Relaxed structures from a DFT study of these cases:
- a Ga vacancy with added H near the interface of SiO2 on the polar faces of GaN
- a Ga vacancy near the interface of SiO2 on the polar faces of GaN

They can include metastable forms and reference structures, such as a clean host or a free molecule. Learned potentials proposed many of the starting structures, and made any amorphous part.

A periodic cell (Ga78H7N75O73Si33, charge +1, net moment 3 μB), relaxed in r2SCAN:
266
Lattice="11.4786 0 0 -0.4415 11.4701 0 0.483 -0.349 25.1699" pbc="T T T"
N 2.291 8.859 0.427
N 8.449 7.211 0.505
N 4.583 11.123 0.593
N 9.371 4.191 0.693
N 6.238 4.891 0.738
N 3.21 5.744 0.707
N 0.105 6.489 0.704
N 5.401 8.021 0.677
N 1.875 0.471 0.84
N 0.997 3.478 0.841
N 10.698 9.572 0.817
N 7.712 10.364 0.838
N 10.303 1.199 0.899
N 7.187 1.937 0.888
N 4.098 2.735 0.957
Ga 1.866 7.072 1.244
Ga 10.243 7.744 1.238
Ga 4.06 9.358 1.197
Ga 3.705 0.894 1.329
Ga 11.11 4.75 1.349
Ga 8.004 5.44 1.251
Ga 7.189 8.558 1.308
Ga 1.016 10.1 1.303
Ga 6.748 0.125 1.364
Ga 8.966 2.441 1.426
Ga 2.749 4.006 1.421
Ga 4.986 6.211 1.354
Ga 0.552 1.714 1.49
Ga 5.868 3.195 1.512
Ga 9.446 10.9 1.48
N 8.049 5.501 3.245
N 1.88 7.055 3.234
N 10.239 7.785 3.235
N 4.076 9.328 3.21
N 6.739 0.134 3.33
N 3.662 0.903 3.32
N 11.133 4.732 3.314
N 4.972 6.263 3.304
N 7.178 8.545 3.269
N 1.005 10.081 3.271
N 0.57 1.687 3.416
N 8.939 2.446 3.385
N 5.854 3.197 3.43
N 2.751 3.984 3.359
N 9.407 10.855 3.409
Ga 3.194 5.778 3.92
Ga 0.105 6.531 3.89
Ga 8.497 7.265 3.913
Ga 5.4 8.059 3.885
Ga 2.327 8.823 3.904
Ga 10.728 9.548 3.934
Ga 7.624 10.331 3.943
Ga 4.531 11.097 3.932
Ga 1.899 0.386 3.951
Ga 10.276 1.179 4.014
Ga 7.178 1.909 3.998
Ga 4.069 2.689 3.988
Ga 0.985 3.483 3.986
Ga 9.363 4.248 3.953
Ga 6.307 5.001 3.955
N 1.883 0.385 5.915
N 7.161 1.921 5.944
N 4.065 2.702 5.95
N 0.984 3.467 5.924
N 9.357 4.25 5.913
N 6.298 5.004 5.91
N 3.205 5.767 5.873
N 0.111 6.527 5.875
N 8.494 7.275 5.884
N 5.408 8.059 5.885
N 2.327 8.831 5.875
N 10.731 9.56 5.898
N 7.622 10.337 5.906
N 4.535 11.106 5.905
N 10.274 1.168 5.968
Ga 3.639 0.902 6.543
Ga 8.928 2.457 6.53
Ga 5.847 3.223 6.546
Ga 2.736 4 6.545
Ga 11.135 4.735 6.522
Ga 4.967 6.275 6.503
Ga 1.89 7.042 6.489
Ga 10.255 7.793 6.527
Ga 7.175 8.553 6.506
Ga 4.085 9.33 6.501
Ga 9.4 10.825 6.533
Ga 6.743 0.134 6.554
Ga 0.583 1.676 6.554
Ga 8.041 5.513 6.583
Ga 0.998 10.086 6.561
N 4.919 6.053 8.439
N 1.917 7.043 8.429
N 7.388 8.619 8.446
N 6.755 0.14 8.526
N 3.637 0.897 8.506
N 0.6 1.665 8.52
N 8.913 2.453 8.466
N 5.836 3.228 8.505
N 2.7 4.001 8.497
N 11.131 4.712 8.474
N 10.248 7.796 8.493
N 4.065 9.369 8.481
N 9.431 10.814 8.495
N 8.023 5.506 8.562
N 1.009 10.088 8.551
H 4.774 8.687 8.764
Ga 10.264 1.179 9.016
Ga 0.146 6.512 9
Ga 7.162 1.949 9.136
Ga 4.039 2.726 9.064
Ga 9.368 4.215 9.132
Ga 2.308 8.784 9.147
Ga 4.545 11.153 9.139
Ga 1.899 0.395 9.225
Ga 0.958 3.452 9.188
Ga 3.168 5.763 9.198
Ga 8.508 7.254 9.23
Ga 10.737 9.541 9.207
Ga 7.671 10.38 9.194
Ga 6.284 4.973 9.272
N 10.229 1.18 10.895
N 0.228 6.518 10.867
N 3.984 2.756 10.952
N 7.124 1.946 11.087
N 9.351 4.207 11.073
N 3.228 5.766 11.118
N 2.385 8.791 11.085
N 7.738 10.359 11.136
N 4.536 11.142 11.115
N 0.893 3.427 11.216
N 8.503 7.267 11.196
N 1.925 0.404 11.286
N 6.214 4.948 11.275
N 10.789 9.481 11.255
Ga 11.101 4.841 11.614
Ga 4.098 9.366 11.575
Ga 6.799 0.156 11.727
Ga 0.428 1.57 11.716
Ga 8.922 2.415 11.672
Ga 5.717 3.101 11.74
Ga 10.357 7.588 11.688
N 5.473 8.064 11.73
Ga 9.544 10.91 11.695
Ga 3.74 1.047 11.751
Ga 2.708 3.985 11.802
Ga 8.018 5.442 11.795
Ga 1.891 6.999 11.797
Ga 1.092 10.035 11.916
Ga 4.894 6.192 12.043
Ga 7.341 8.631 11.978
O 10.624 6.057 13.057
O 10.956 0.331 13.195
O 4.891 2.035 13.212
H 2.741 3.955 13.327
H 1.682 6.941 13.306
O 8.937 1.999 13.435
O 6.203 11.253 13.455
O 8.185 5.311 13.579
O 1.519 9.77 13.645
O 7.521 8.953 13.76
O 4.807 6.303 13.866
Si 9.83 0.951 14.272
Si 9.61 5.589 14.262
Si 7.1 10.368 14.457
Si 4.971 2.429 14.822
O 8.499 11.166 14.793
O 6.072 3.64 14.873
O 3.184 8.078 14.906
O 10.162 4.257 14.96
Si 2.405 9.499 14.954
O 3.568 10.643 14.966
Si 3.924 6.669 15.183
O 3.519 2.924 15.328
O 9.632 6.837 15.288
O 2.802 5.494 15.367
O 10.601 1.699 15.471
O 5.448 1.203 15.745
O 0.993 3.507 15.707
O 6.111 10.241 15.744
Si 10.904 3.221 15.953
Si 2.503 4.016 15.964
O 7.372 5.854 16.034
Si 4.745 11.087 15.999
Si 6.784 4.324 16.169
O 1.532 9.571 16.295
Si 8.524 6.952 16.452
O 4.777 6.802 16.585
O 7.913 3.307 16.709
O 8.19 8.529 16.667
O 10.501 9.878 16.859
O 5.623 4.449 17.298
O 10.354 3.365 17.483
O 2.658 4.083 17.545
Si 0.496 9.598 17.512
Si 9.026 9.655 17.502
O 4.222 10.82 17.5
O 8.111 10.976 17.69
Si 5.276 5.93 17.889
O 9.123 6.47 17.874
Si 8.823 3.208 18.059
O 0.528 8.171 18.298
O 0.916 10.8 18.532
O 6.611 6.428 18.704
O 8.58 1.821 18.831
Si 2.749 4.86 18.944
Si 4.874 -0.164 19.034
Si 8.01 0.32 19.002
O 4.074 5.802 18.952
O 9.38 9.194 19.02
O 6.419 0.287 19.146
O 8.36 4.364 19.105
Si 8.147 5.973 19.076
O 1.46 5.805 19.184
O 3.987 1.173 19.29
Si 0.999 7.303 19.589
O 2.879 3.663 19.997
O 4.027 10.057 20.01
Si 1.192 -0.139 20.065
O 2.281 8.043 20.234
O 1.639 1.399 20.295
Si 3.115 2.103 20.305
O 8.143 11.076 20.347
Si 9.431 10.106 20.369
O 8.612 6.628 20.467
O 10.69 11.108 20.482
O 11.245 7.14 20.651
Si 2.872 9.377 20.938
O 1.674 10.457 21.057
Si 9.785 7.37 21.302
O 9.49 8.955 21.488
O 3.952 2.196 21.681
O 5.352 0.041 22.317
O 3.246 8.938 22.466
Si 4.832 1.474 22.804
O 9.676 6.755 22.827
O 5.732 8.957 23.392
O 4.915 4.466 23.499
O 11.063 4.577 23.532
O 1.117 7.646 23.496
O 6.046 2.234 23.578
O 9.762 2.223 23.614
O 8.361 4.421 23.627
O 2.32 5.041 23.55
O 6.972 6.559 23.644
O 1.116 1.195 23.722
O 7.784 -0.246 23.799
O 4.273 6.908 23.789
O 8.315 8.633 23.828
Si 2.28 8.704 23.766
Ga 5.598 10.696 23.76
O 9.911 10.651 23.821
O 3.701 1.019 23.949
Ga 0.752 5.897 23.906
Si 8.528 7.047 23.93
O 1.624 10.199 23.869
Si 9.786 3.764 24.035
Ga 6.601 4.005 23.952
Ga 10.85 0.895 24.088
Si 3.77 5.381 24.075
Si 5.733 7.556 24.071
Si 2.303 0.278 24.246
Si 8.443 10.169 24.233
H 7.642 1.56 25.031
H 1.488 3.075 24.987
H 11.125 9.345 24.97
H 4.666 2.413 25.112

A periodic cell (Ga78H7N75O73Si33, charge +1, net moment 3 μB), relaxed in r2SCAN:
266
Lattice="11.4786 0 0 -0.4415 11.4701 0 0.483 -0.349 25.1699" pbc="T T T"
N 2.292 8.855 0.427
N 8.45 7.208 0.505
N 4.584 11.121 0.591
N 9.372 4.189 0.694
N 6.239 4.889 0.739
N 3.213 5.74 0.707
N 0.106 6.486 0.704
N 5.402 8.018 0.676
N 1.875 0.468 0.839
N 0.999 3.476 0.842
N 10.698 9.569 0.815
N 7.714 10.361 0.837
N 10.305 1.196 0.898
N 7.188 1.936 0.888
N 4.099 2.733 0.957
Ga 1.868 7.068 1.244
Ga 10.244 7.741 1.238
Ga 4.061 9.355 1.195
Ga 3.707 0.892 1.326
Ga 11.112 4.747 1.349
Ga 8.005 5.437 1.252
Ga 7.19 8.556 1.307
Ga 1.016 10.097 1.3
Ga 6.75 0.123 1.361
Ga 8.968 2.438 1.425
Ga 2.751 4.004 1.423
Ga 4.987 6.209 1.355
Ga 0.554 1.711 1.49
Ga 5.869 3.193 1.513
Ga 9.447 10.897 1.48
N 8.048 5.498 3.247
N 1.883 7.049 3.234
N 10.241 7.782 3.234
N 4.077 9.326 3.207
N 6.742 0.132 3.328
N 3.663 0.901 3.317
N 11.134 4.729 3.314
N 4.973 6.261 3.306
N 7.179 8.543 3.269
N 1.005 10.078 3.269
N 0.571 1.684 3.416
N 8.94 2.443 3.384
N 5.856 3.196 3.432
N 2.753 3.983 3.361
N 9.409 10.853 3.408
Ga 1.9 0.382 3.949
Ga 3.198 5.775 3.927
Ga 0.106 6.527 3.889
Ga 8.498 7.262 3.912
Ga 5.4 8.058 3.885
Ga 2.328 8.819 3.899
Ga 10.729 9.545 3.933
Ga 7.625 10.328 3.942
Ga 4.533 11.095 3.926
Ga 10.277 1.176 4.013
Ga 7.18 1.907 3.998
Ga 4.07 2.686 3.988
Ga 0.987 3.48 3.986
Ga 9.364 4.245 3.952
Ga 6.306 5 3.961
N 1.886 0.381 5.914
N 7.163 1.92 5.943
N 4.066 2.698 5.949
N 0.986 3.464 5.925
N 9.358 4.248 5.912
N 6.295 5.004 5.918
N 3.212 5.764 5.882
N 0.113 6.523 5.873
N 8.495 7.273 5.883
N 5.41 8.053 5.885
N 2.325 8.825 5.866
N 10.731 9.557 5.897
N 7.623 10.335 5.906
N 4.538 11.106 5.897
N 10.275 1.165 5.968
Ga 3.641 0.897 6.541
Ga 8.929 2.454 6.53
Ga 5.847 3.219 6.546
Ga 2.737 3.996 6.546
Ga 11.136 4.732 6.521
Ga 4.968 6.269 6.522
Ga 1.891 7.039 6.488
Ga 10.256 7.79 6.525
Ga 7.175 8.552 6.504
Ga 4.09 9.323 6.493
Ga 9.401 10.822 6.534
Ga 6.745 0.133 6.554
Ga 0.585 1.673 6.554
Ga 8.042 5.511 6.581
Ga 1 10.081 6.558
N 1.918 7.039 8.428
N 7.393 8.618 8.445
N 3.939 9.486 8.429
N 6.759 0.145 8.525
N 3.633 0.907 8.505
N 0.601 1.666 8.52
N 8.914 2.453 8.465
N 5.836 3.236 8.505
N 2.711 4.012 8.498
N 11.132 4.709 8.472
N 4.963 6.217 8.496
N 10.251 7.792 8.492
N 9.427 10.813 8.496
N 8.021 5.505 8.56
N 0.992 10.092 8.55
H 5.188 7.161 8.82
Ga 10.265 1.179 9.015
Ga 0.148 6.508 8.999
Ga 7.16 1.957 9.134
Ga 4.043 2.735 9.067
Ga 9.368 4.214 9.13
Ga 4.555 11.17 9.149
Ga 1.898 0.396 9.226
Ga 0.968 3.455 9.183
Ga 3.184 5.767 9.19
Ga 8.514 7.251 9.227
Ga 2.289 8.777 9.152
Ga 10.726 9.537 9.211
Ga 7.666 10.381 9.197
Ga 6.271 4.976 9.256
N 10.231 1.179 10.894
N 0.23 6.516 10.866
N 3.984 2.753 10.953
N 7.125 1.946 11.086
N 9.352 4.205 11.071
N 3.233 5.762 11.114
N 2.384 8.786 11.088
N 7.738 10.359 11.138
N 4.541 11.143 11.119
N 0.896 3.426 11.213
N 8.505 7.266 11.193
N 1.928 0.402 11.286
N 6.212 4.947 11.267
N 10.789 9.479 11.256
Ga 4.105 9.358 11.547
Ga 11.102 4.839 11.612
Ga 6.803 0.158 11.732
Ga 0.43 1.569 11.714
Ga 8.923 2.414 11.671
Ga 5.719 3.102 11.739
Ga 10.358 7.584 11.689
N 5.477 8.057 11.717
Ga 9.545 10.91 11.696
Ga 3.742 1.046 11.757
Ga 2.709 3.985 11.801
Ga 8.015 5.44 11.788
Ga 1.894 6.991 11.796
Ga 1.092 10.033 11.919
Ga 4.895 6.186 12.046
Ga 7.343 8.629 11.975
O 10.624 6.054 13.055
O 10.959 0.329 13.194
O 4.887 2.032 13.212
H 2.741 3.954 13.326
H 1.686 6.931 13.305
O 8.938 1.994 13.433
O 6.208 11.262 13.46
O 8.182 5.311 13.573
O 1.511 9.767 13.649
O 7.512 8.952 13.758
O 4.81 6.294 13.867
Si 9.832 0.948 14.271
Si 9.606 5.587 14.257
Si 7.099 10.369 14.458
Si 4.968 2.428 14.822
O 8.503 11.16 14.792
O 6.071 3.636 14.87
O 3.188 8.077 14.892
O 10.155 4.254 14.956
Si 2.405 9.495 14.951
O 3.566 10.642 14.964
Si 3.925 6.667 15.18
O 3.516 2.925 15.327
O 9.629 6.835 15.283
O 2.8 5.496 15.369
O 10.602 1.697 15.47
O 5.442 1.202 15.747
O 0.99 3.51 15.702
O 6.111 10.243 15.745
Si 10.902 3.221 15.95
Si 2.5 4.018 15.963
O 7.371 5.852 16.03
Si 4.743 11.085 15.999
Si 6.782 4.323 16.166
O 1.538 9.559 16.296
Si 8.523 6.95 16.449
O 4.777 6.805 16.583
O 7.909 3.305 16.707
O 8.192 8.528 16.664
O 10.506 9.873 16.857
O 5.619 4.45 17.293
O 10.352 3.365 17.48
O 2.651 4.081 17.544
Si 0.5 9.59 17.512
Si 9.03 9.652 17.5
O 4.219 10.815 17.499
O 8.119 10.976 17.687
Si 5.274 5.931 17.885
O 9.121 6.467 17.871
Si 8.821 3.207 18.057
O 0.529 8.164 18.298
O 0.921 10.792 18.531
O 6.61 6.427 18.7
O 8.579 1.82 18.828
Si 2.75 4.857 18.943
O 4.072 5.803 18.947
Si 4.877 -0.17 19.034
Si 8.014 0.317 18.998
O 9.382 9.191 19.018
O 6.422 0.278 19.14
O 8.358 4.363 19.103
Si 8.146 5.972 19.073
O 1.46 5.8 19.191
O 3.992 1.167 19.292
Si 0.999 7.299 19.591
O 2.888 3.66 19.995
O 4.031 10.05 20.009
Si 1.196 -0.142 20.062
O 2.28 8.043 20.235
O 1.641 1.398 20.288
Si 3.118 2.099 20.303
O 8.147 11.076 20.344
Si 9.434 10.103 20.366
O 8.611 6.626 20.464
O 10.695 11.103 20.48
O 11.244 7.137 20.651
Si 2.874 9.375 20.938
O 1.681 10.459 21.057
Si 9.784 7.368 21.301
O 9.489 8.953 21.486
O 3.95 2.192 21.683
O 5.354 0.039 22.316
O 3.248 8.934 22.466
Si 4.833 1.47 22.804
O 9.675 6.752 22.825
O 5.733 8.954 23.392
O 4.917 4.464 23.497
O 11.063 4.575 23.532
O 1.119 7.642 23.495
O 6.046 2.231 23.578
O 9.763 2.221 23.614
O 8.362 4.418 23.627
O 2.321 5.036 23.552
O 6.973 6.556 23.644
O 1.118 1.192 23.72
O 7.786 -0.249 23.798
O 4.274 6.905 23.789
O 8.316 8.63 23.828
Si 2.282 8.7 23.765
O 9.912 10.648 23.82
Ga 5.6 10.693 23.758
Ga 0.754 5.893 23.906
Si 8.529 7.043 23.93
O 1.625 10.195 23.869
O 3.703 1.013 23.95
Si 9.787 3.762 24.035
Ga 6.602 4.002 23.952
Ga 10.852 0.892 24.087
Si 3.772 5.378 24.075
Si 5.734 7.553 24.07
Si 2.304 0.275 24.245
Si 8.444 10.166 24.232
H 7.643 1.56 25.031
H 1.49 3.073 24.987
H 11.125 9.342 24.968
H 4.667 2.413 25.112

A periodic cell (Ga78H7N75O73Si33, charge +1, net moment 3 μB), relaxed in r2SCAN:
266
Lattice="11.4786 0 0 -0.4415 11.4701 0 0.483 -0.349 25.1699" pbc="T T T"
N 2.293 8.859 0.43
N 8.451 7.211 0.508
N 4.585 11.123 0.595
N 9.373 4.191 0.696
N 6.241 4.891 0.742
N 3.213 5.743 0.71
N 0.107 6.489 0.707
N 5.403 8.021 0.68
N 1.877 0.471 0.843
N 1 3.478 0.844
N 10.7 9.571 0.819
N 7.715 10.363 0.841
N 10.306 1.198 0.902
N 7.19 1.938 0.891
N 4.101 2.735 0.959
Ga 1.868 7.071 1.246
Ga 10.245 7.744 1.241
Ga 4.063 9.358 1.198
Ga 3.708 0.894 1.33
Ga 8.007 5.44 1.254
Ga 7.191 8.558 1.31
Ga 1.018 10.1 1.304
Ga 6.751 0.125 1.365
Ga 8.97 2.441 1.428
Ga 2.752 4.006 1.424
Ga 11.113 4.749 1.352
Ga 4.988 6.212 1.357
Ga 0.555 1.714 1.493
Ga 5.871 3.195 1.514
Ga 9.449 10.9 1.483
N 8.052 5.501 3.249
N 1.883 7.053 3.236
N 10.242 7.784 3.238
N 4.079 9.329 3.212
N 6.744 0.133 3.332
N 3.665 0.903 3.321
N 11.136 4.731 3.317
N 4.975 6.264 3.308
N 7.18 8.545 3.274
N 1.007 10.081 3.272
N 0.573 1.687 3.418
N 8.943 2.446 3.388
N 5.857 3.197 3.433
N 2.754 3.984 3.362
N 9.41 10.855 3.412
Ga 3.198 5.778 3.924
Ga 0.108 6.53 3.892
Ga 8.5 7.265 3.917
Ga 5.402 8.06 3.888
Ga 2.329 8.822 3.904
Ga 10.731 9.548 3.936
Ga 7.627 10.33 3.947
Ga 4.535 11.097 3.931
Ga 1.902 0.385 3.953
Ga 10.279 1.178 4.017
Ga 7.182 1.909 4
Ga 4.072 2.689 3.99
Ga 0.989 3.482 3.988
Ga 9.366 4.247 3.956
Ga 6.31 5.002 3.959
N 1.888 0.383 5.917
N 7.166 1.921 5.946
N 0.989 3.466 5.928
N 9.361 4.25 5.916
N 6.301 5.005 5.914
N 3.209 5.767 5.877
N 0.114 6.525 5.877
N 8.497 7.275 5.888
N 5.412 8.058 5.893
N 2.328 8.828 5.871
N 10.734 9.559 5.9
N 7.625 10.335 5.91
N 4.541 11.108 5.902
N 10.278 1.167 5.972
N 4.069 2.703 5.952
Ga 3.644 0.901 6.543
Ga 8.932 2.456 6.533
Ga 5.851 3.223 6.547
Ga 2.74 4 6.548
Ga 11.139 4.733 6.524
Ga 4.971 6.275 6.512
Ga 1.893 7.041 6.491
Ga 10.259 7.792 6.529
Ga 7.179 8.553 6.516
Ga 4.091 9.326 6.503
Ga 9.403 10.823 6.537
Ga 6.748 0.134 6.555
Ga 0.588 1.675 6.558
Ga 8.044 5.513 6.585
Ga 1.002 10.084 6.562
N 4.923 6.048 8.447
N 1.917 7.04 8.431
N 3.937 9.492 8.44
N 6.764 0.144 8.527
N 3.634 0.912 8.507
N 0.604 1.665 8.523
N 8.919 2.453 8.468
N 5.842 3.226 8.507
N 2.703 4.005 8.501
N 11.135 4.71 8.477
N 10.255 7.794 8.496
N 7.397 8.619 8.456
N 9.431 10.813 8.499
N 8.028 5.504 8.565
N 0.996 10.094 8.555
Ga 10.269 1.179 9.021
Ga 0.148 6.508 9.005
Ga 7.17 1.952 9.14
Ga 4.045 2.738 9.071
Ga 9.374 4.213 9.136
Ga 4.559 11.182 9.149
Ga 1.902 0.397 9.233
Ga 0.962 3.452 9.194
Ga 3.17 5.768 9.206
Ga 8.521 7.251 9.233
Ga 2.285 8.776 9.159
Ga 10.73 9.539 9.218
Ga 7.671 10.382 9.204
Ga 6.291 4.966 9.276
H 5.596 7.903 10.418
N 10.236 1.18 10.899
N 0.232 6.516 10.871
N 3.989 2.756 10.957
N 7.128 1.948 11.091
N 9.357 4.204 11.076
N 3.231 5.766 11.125
N 2.381 8.786 11.096
N 7.745 10.361 11.145
N 4.545 11.148 11.12
N 0.899 3.425 11.221
N 8.512 7.264 11.199
N 1.932 0.403 11.293
N 6.219 4.948 11.277
N 10.793 9.48 11.261
N 5.504 8.035 11.434
Ga 4.118 9.352 11.489
Ga 11.106 4.839 11.619
Ga 6.809 0.16 11.738
Ga 0.433 1.568 11.724
Ga 8.927 2.413 11.678
Ga 5.722 3.104 11.746
Ga 10.362 7.586 11.696
Ga 9.549 10.911 11.701
Ga 3.747 1.048 11.763
Ga 2.714 3.986 11.807
Ga 8.024 5.439 11.797
Ga 1.893 6.993 11.809
Ga 1.096 10.034 11.93
Ga 4.903 6.205 12.047
Ga 7.333 8.625 11.97
O 10.628 6.052 13.061
O 10.964 0.333 13.198
O 4.889 2.032 13.215
H 2.744 3.951 13.331
H 1.675 6.935 13.316
O 8.932 1.984 13.437
O 6.195 11.257 13.462
O 8.188 5.304 13.581
O 1.493 9.764 13.662
O 7.457 8.93 13.75
O 4.811 6.323 13.852
Si 9.827 0.937 14.273
Si 9.612 5.582 14.264
Si 7.086 10.353 14.453
Si 4.968 2.427 14.825
O 8.502 11.136 14.771
O 6.072 3.636 14.871
O 3.183 8.077 14.897
O 10.161 4.247 14.959
Si 2.401 9.495 14.956
O 3.561 10.644 14.965
Si 3.927 6.665 15.167
O 3.516 2.923 15.327
O 9.633 6.831 15.289
O 2.799 5.492 15.356
O 10.59 1.687 15.477
O 5.442 1.201 15.75
O 0.991 3.496 15.703
O 6.107 10.242 15.749
Si 10.902 3.211 15.953
Si 2.499 4.018 15.958
O 7.372 5.851 16.032
Si 4.739 11.084 15.999
Si 6.783 4.322 16.167
O 1.541 9.56 16.306
Si 8.523 6.95 16.451
O 4.776 6.796 16.575
O 7.912 3.304 16.706
O 8.192 8.528 16.662
O 10.506 9.874 16.858
O 5.622 4.446 17.296
O 10.353 3.36 17.483
O 2.651 4.087 17.54
Si 0.498 9.593 17.516
Si 9.029 9.653 17.498
O 4.213 10.815 17.5
O 8.118 10.977 17.684
Si 5.273 5.929 17.881
O 9.12 6.47 17.874
Si 8.821 3.206 18.058
O 0.526 8.168 18.305
O 0.916 10.797 18.535
O 6.608 6.427 18.699
O 8.575 1.82 18.83
Si 2.749 4.859 18.94
O 4.071 5.803 18.946
Si 4.873 -0.17 19.033
Si 8.011 0.316 18.996
O 9.38 9.192 19.017
O 6.419 0.276 19.138
O 8.357 4.363 19.102
Si 8.143 5.972 19.074
O 1.458 5.801 19.191
O 3.991 1.168 19.294
Si 0.997 7.299 19.594
O 2.885 3.66 19.991
O 4.027 10.051 20.011
Si 1.192 -0.141 20.067
O 2.279 8.039 20.242
O 1.641 1.397 20.296
Si 3.117 2.1 20.305
O 8.143 11.075 20.343
Si 9.431 10.104 20.366
O 8.607 6.625 20.466
O 10.691 11.105 20.485
O 11.242 7.135 20.655
Si 2.872 9.374 20.94
O 1.675 10.456 21.059
Si 9.781 7.367 21.302
O 9.486 8.952 21.486
O 3.951 2.196 21.684
O 5.355 0.042 22.318
O 3.248 8.938 22.469
Si 4.833 1.474 22.805
O 9.674 6.753 22.827
O 5.734 8.957 23.395
O 4.918 4.467 23.5
O 11.064 4.578 23.535
O 1.118 7.646 23.499
O 6.046 2.234 23.58
O 9.764 2.223 23.617
O 8.363 4.42 23.631
O 2.322 5.04 23.555
O 6.973 6.559 23.647
O 1.119 1.196 23.725
O 7.787 -0.246 23.803
O 4.274 6.909 23.793
O 8.317 8.633 23.831
Si 2.282 8.704 23.768
O 9.913 10.65 23.823
Ga 5.601 10.697 23.76
Ga 0.755 5.897 23.908
Si 8.529 7.046 23.932
O 1.625 10.198 23.872
O 3.704 1.016 23.951
Si 9.788 3.764 24.038
Ga 6.602 4.004 23.954
Ga 10.853 0.894 24.09
Si 3.773 5.381 24.078
Si 5.734 7.557 24.073
Si 2.305 0.278 24.248
Si 8.445 10.168 24.236
H 7.645 1.561 25.033
H 1.49 3.075 24.989
H 11.127 9.344 24.972
H 4.669 2.414 25.113
